First-principles data

r2SCAN+rVV10 run on tetragonal ZnF2 (100)/orthorhombic CaSnO3 (001) stack finished: W_sep = 2.16 J/m2, shortest interatomic distance across the interface = 1.88 Å, interfacial dipole energy = 1.45 eV